Na2Mg2CS in P4mm; SevenNet-l3i5 (machine-learned potential); atomic volume 18 Å³ per atom
B20 RuGe in P213; BLYP; atomic volume 16 Å³ per atom
Co2CuAl in P4/mmm; EAM (force field) (remark: without LO-TO splitting); highest Γ-point phonon frequency 307 cm-1
LaTeCl in P63mc; PET-MAD-S 1.6+D3(BJ) (machine-learned potential); ΔEf -2.3 eV/atom
CoPtPdNi in Pmmm; PET-OMat-S (machine-learned potential); atomic volume 13 Å³ per atom
Ru3Ni in Cmc21, -1% uniaxial strain along [001]; PBE; average DOS within approximately ±0.2 eV of the Fermi level 1.078 states/eV per atom; energy relative to the unstrained structure 1.574 meV atom⁻¹; σ (uniaxial, tension positive) -4.089 GPa
Co2Ni2Cu4Al7 in P3m1, (0001) plane strained biaxially by -3.6%, remaining dimensions unchanged; EAM (force field); energy relative to the unstrained structure 31.35 meV atom⁻¹; avg. in-plane stress (+ = tension) -9.687 GPa
Na2TaNbO6 in Pmm2, at 3 GPa; LAK (remark: doubtful); CBM effective mass 0.49 m₀
CsCl-type CsH, +0.75% shear, axes [110] and [001]; r2SCAN (remark: doubtful); CBM effective mass 0.39 m₀
Mg4STe3 in P-4m2; PBEsol+D3(BJ); CBM effective mass 0.20 m₀
SnCdO2 in Cm, biaxially strained by -1.5% in the (010) plane; rev-vdW-DF2; longest Sn–X distance (X = first-shell neighbor) 2.613 angstrom; strain perpendicular to the (010) plane 1.134 %
SnReTe4 in P-6m2, at 3 GPa; optB86b-vdW; degree of spin polarisation around EF 1.17 %; maximum spin magnetic moment on a single atom 0.145 μ_B